DFT results

Compound, Space group, Method, Bulk modulus B0 [GPa]
YAg2Ga2, "I4/mmm, tetragonal", DFT-PBEsol, 95